DFT results

According to DFT-PBEsol, a two-dimensional (2D) nanosheet of NbSeSCl2 has a calculated smallest direct gap of 1.443 eV.

According to rSCAN, Na2TaNbO6 (Fm-3m, cubic) (12 GPa) has a calculated smallest direct gap of 2.431 eV.

According to GW (G0W0 from PBEsol), cristobalite-type BPO4 (under uniaxial strain of +1% in the [100] direction, other dimensions fixed) has a calculated smallest direct gap of 10.76 eV.

According to HSEsol, SnSiO4 (Cmmm, orthorhombic) (+1.2% (010) biaxial strain) has a calculated smallest direct gap of 3.638 eV.